Simulation summary

| formula | system | method | remark | segregation energy from a substitutional site in bulk MoSi2 (negative if bound) [eV] |
|---|---|---|---|---|
| C substituting for Si at the tetragonal MoSi2(110)/N-terminated TiN(111) coincidence interface | substituting on the most open Si site, one solute atom per 0.71 nm², matched at 4:9 surface cells, rotated by 0.1°, TiN strained by 0.9% and 0.6% | r2SCAN | not checked against measurements; an idealized interface, with no sites tried inside the TiN | -0.28 |